Formula; Symmetry; Functional; Formation energy [eV atom⁻¹]; measured
Au3CsO2; P-3m1, no. 164; GGA-PBE; -0.45; -
D03 LaMg3; -; r2SCAN meta-GGA; -0.15; formation enthalpy -51.7 kJ/mol (DO3)
ordered CdSe0.5Te0.5; P3m1, no. 156; GGA-PBE; -0.53; -
PbSnSi; Cm, no. 8; PET-OMat-S (machine-learned potential); 0.25; -